First-principles data

crystal	case	method	remark	result
clean (0001) face of Al$_{2}$O$_{3}$ in the alpha phase	Cl atom (bonded to Al of the surface) of reacted Si2Cl6 (split into Cl5Si2 (on Al and O) and Cl (on Al)), surface coverage 0.73 nm⁻²	HSE06 ΔSCF on r2SCAN+rVV10 geometries	not checked against measurements; other products may be lower	Cl 2p3/2 XPS chemical shift referenced to the Cl atom bonded to Si in the free Si$_{2}$Cl$_{6}$ molecule -2.87 eV
OH-terminated amorphous HfO$_{2}$ (6.7 OH nm⁻²)	Cl atom (in Cl3Si; bonded to Si; one of 3 alike) of reacted SiCl4 (split into Cl3Si (on O) and Cl (on Hf)), surface coverage 0.84 nm⁻²	r2SCAN ΔSCF on r2SCAN+rVV10 geometries	not checked against measurements; one small patch, and a learned potential made the glass; other products may be lower	Cl 2p3/2 XPS chemical shift referenced to the Cl atom bonded to Si in the free SiCl$_{4}$ molecule -1.63 eV; ΔBE_initial(Cl 2p3/2) vs. Cl bonded to Si in SiCl$_{4}$(g) -0.72 eV; screening term in ΔE$_{B}$(Cl 2p3/2) relative to Si-bound Cl in SiCl$_{4}$(g) -0.91 eV
bare (0001)-oriented ruthenium surface	Cl atom (bonded to 3 Ru of the surface; one of 2 alike) of reacted SOCl2 (split into OS (on Ru) and 2 × Cl (on Ru)), surface coverage 0.99 nm⁻²	RPBE ΔSCF on r2SCAN+rVV10 geometries	not checked against measurements; other products may be lower	ΔBE(Cl 2p3/2) vs. Cl bonded to S in SOCl$_{2}$(g) (adsorbate-free surface work function Φ added) -2.56 eV
bare, unpassivated amorphous InGaZnO$_{4}$	Cl atom (in Cl3Si; bonded to Si, and to Zn of the surface) of reacted SiCl4 (split into Cl3Si (on O and Zn) and Cl (on Ga)), surface coverage 0.86 nm⁻²	PBEsol ΔSCF on r2SCAN+rVV10 geometries	not checked against measurements; one small patch, and a learned potential made the glass; other products may be lower	Cl 2p3/2 XPS chemical shift referenced to the Cl atom bonded to Si in the free SiCl$_{4}$ molecule -0.50 eV
(101) surface of α-cristobalite SiO$_{2}$ with a single-silanol density of 4.9 nm⁻²	Cl atom (in Cl3Zr; bonded to Zr; accepting an H bond from O; one of 3 alike) of the adsorbed product of the step O-SiMe3* + ZrCl4 → O-ZrCl3* + SiMe3Cl (earlier: SiMe3(NMe2) binds at O-H and loses NMe2 as HNMe2), surface coverage 0.61 nm⁻²	r2SCAN ΔSCF on r2SCAN+rVV10 geometries	not checked against measurements; the product may have lower forms	Cl 2p3/2 XPS chemical shift referenced to the Cl atom bonded to Zr in the free ZrCl$_{4}$ molecule -1.25 eV; ΔBE_initial(Cl 2p3/2) vs. Cl bonded to Zr in ZrCl$_{4}$(g) -0.61 eV; screening term in ΔE$_{B}$(Cl 2p3/2) relative to Zr-bound Cl in ZrCl$_{4}$(g) -0.64 eV
bare (111)-oriented iridium surface	Cl atom (in CH3Cl2Si; bonded to Si, and to Ir of the surface) of reacted SiMeCl3 (split into CH3Cl2Si (on Ir) and Cl (on Ir)), surface coverage 0.98 nm⁻²	PBEsol ΔSCF on r2SCAN+rVV10 geometries	not checked against measurements; other products may be lower	core-level Cl 2p3/2 binding-energy shift (relative to Cl bonded to Si in gaseous SiMeCl3, after adding the adsorbate-free surface's work function) -1.79 eV
bare CoSi2(111), ending in a Si-Co-Si trilayer	Cl atom (in Cl2Si; bonded to Si; one of 2 alike) of reacted SiHCl3 (split into Cl2Si (on Co and Si), H (on Si) and Cl (on Co and Si)), coverage 0.91 per nm²	RPBE ΔSCF on r2SCAN+rVV10 geometries	not checked against measurements; other products may be lower	ΔBE(Cl 2p3/2) vs. Cl bonded to Si in SiHCl$_{3}$(g) (adsorbate-free surface work function Φ added) -2.30 eV
bare (111)-oriented copper surface	Cl atom (bonded to 3 Cu of the surface) of reacted Si(nPr)Cl3 (split into C3H7Cl2Si (on Cu) and Cl (on Cu)), surface coverage 1.14 nm⁻²	r2SCAN ΔSCF on r2SCAN+rVV10 geometries	not checked against measurements; other products may be lower	core-level Cl 2p3/2 binding-energy shift (relative to Cl bonded to Si in gaseous Si(nPr)Cl3, after adding the adsorbate-free surface's work function) -2.99 eV; initial-state part of the Cl 2p3/2 shift (relative to Cl bonded to Si in gaseous Si(nPr)Cl3, after adding the adsorbate-free surface's work function) 0.18 eV; final-state (screening) part of the Cl 2p3/2 shift (relative to Cl bonded to Si in gaseous Si(nPr)Cl3, after adding the adsorbate-free surface's work function) -3.17 eV
Mo(110), with half a layer of O in threefold hollows (2×1)	Cl atom (in Cl3Ti; bonded to Ti, and to Mo of the surface) of the adsorbed product of the step TiCl4 → TiCl3* + Cl*, coverage 0.89 per nm²	RPBE ΔSCF on r2SCAN+rVV10 geometries	not checked against measurements; the product may have lower forms	ΔBE(Cl 2p3/2) vs. Cl bonded to Ti in TiCl$_{4}$(g) (adsorbate-free surface work function Φ added) -2.23 eV
bare (110)-oriented tungsten surface	Cl atom (in Cl2Mo; bonded to Mo, and to W of the surface; one of 2 alike) of reacted MoOCl4 (split into Cl2Mo (on W), O (on W) and 2 × Cl (on W)), surface coverage 0.88 nm⁻²	PBEsol ΔSCF on r2SCAN+rVV10 geometries	not checked against measurements; other products may be lower	ΔBE(Cl 2p3/2) vs. Cl bonded to Mo in MoOCl$_{4}$(g) (adsorbate-free surface work function Φ added) -1.87 eV
bare (110) face of NiAl	Cl atom (bonded to Mo, and to Al of the surface; one of 4 alike) of intact adsorbed MoCl5, surface coverage 1.08 nm⁻²	RPBE ΔSCF on r2SCAN+rVV10 geometries	not checked against measurements; may be in another magnetic state	ΔBE(Cl 2p3/2) vs. Cl bonded to H in HCl(g) (adsorbate-free surface work function Φ added) -4.70 eV
β-Si$_{3}$N$_{4}$ (0001) surface without adsorbates	Cl atom (bonded to B, and to Si of the surface; one of 3 alike) of intact adsorbed BCl3, surface coverage 0.67 nm⁻²	r2SCAN ΔSCF on r2SCAN+rVV10 geometries	not checked against measurements; the surface is metastable, as it has a lower form; at best metastable, as a reacted form is lower	Cl 2p3/2 XPS chemical shift referenced to the Cl atom bonded to B in the free BCl$_{3}$ molecule -0.16 eV; ΔBE_initial(Cl 2p3/2) vs. Cl bonded to B in BCl$_{3}$(g) 1.61 eV; screening term in ΔE$_{B}$(Cl 2p3/2) relative to B-bound Cl in BCl$_{3}$(g) -1.77 eV